Calculated properties

We ran r2SCAN+rVV10 on HgGeS [Pmmn] and found that its occupation n_5d per Hg atom is 10, its occupied Hg 5d band center relative to the Fermi level is -6.97 eV, its occupation n_4s per Ge atom is 1.8, its occupied Ge 4s band center relative to the Fermi level is -7.56 eV, its occupation n_4p per Ge atom is 2.1 and its occupation n_3p per S atom is 4.5.
We ran r2SCAN on Y2BC2 [I4/mmm] and found that its mean Y Bader volume is 14.4 Å³, its mean B Bader volume is 6.6 Å³ and its mean C Bader volume is 18.4 Å³.
When Ca3Au2Zn4 [C2/m] is calculated with r2SCAN, the light transmittance τv of a 10 nm layer is 44 %, the width of the energy range where the principal components of Re ε differ in sign is 0.00 eV and the average interband ε₂ between 800 and 2500 nm is 22.
We ran r2SCAN on Sc3InS6 [R3] and found that its single-crystal elastic constant C15 is -3.8 GPa.
When Ba2SmInS5 [Cmc2_1] is calculated with r2SCAN+rVV10, the m*_DOS (electrons) is 0.36 m0, the effective density of states in the conduction band at room temperature is 5.4e+18 cm⁻³, the energy separation to the next conduction band is 0.31 eV, the hole effective mass is 1.2 m0, the m*_DOS,h is 1.5 m0 and the NV (300 K) is 4.8e+19 cm⁻³.
When C9H17CoN6 [P-1] is calculated with r2SCAN+rVV10, the dNN(N–H) is 1.02 angstrom, the dNN(C–H) is 1.09 angstrom, the dNN(C–N) is 1.16 angstrom and the dNN(Co–C) is 1.85 angstrom.
We ran r2SCAN+rVV10 on YScTe2 [R3m] and found that its mean Y Bader volume is 19.2 Å³, its mean Sc Bader volume is 12.3 Å³ and its mean Te Bader volume is 38.4 Å³.
We ran r2SCAN on Ti3CrIn2C2 [P3m1] and found that its optical dielectric constant (real part, 633 nm) is 6.1 and its imaginary part of the dielectric function at 633 nm is 23.